First-principles data

When the (11-22) surface of ScHfVMo3C6 (space group P-6c2) is calculated with r²SCAN, the WF is 4.47 eV.
When a (11-20)-oriented trigonal Li5Au4 surface (space group No. 164) (slab: large) is calculated with r²SCAN (remark: relaxed again to a volume 8% larger than its try's), the E_ad of H using r²SCAN is -0.23 eV.